Computed values

a free-standing (01-11) film of 6 cation layers cut from hexagonal (P-3m1) La2O3, indexed on a 3.9 × 3.9 × 6.1 Å cell, 2×1 cell, with 1 × (3 O replaced by 2 N) on each face per 55 Å² cell by r2SCAN+rVV10 (remark: not checked against measurements) → average bond length of 5-fold coordinated surface N 2.60 angstrom, ⟨q_Bader⟩ of surface N_5c -1.75 e, average bond length of 3-fold coordinated surface O 2.33 angstrom, ⟨q_Bader⟩ of surface O_3c -1.36 e, average bond length of 4-fold coordinated surface O 2.49 angstrom, ⟨q_Bader⟩ of surface O_4c -1.40 e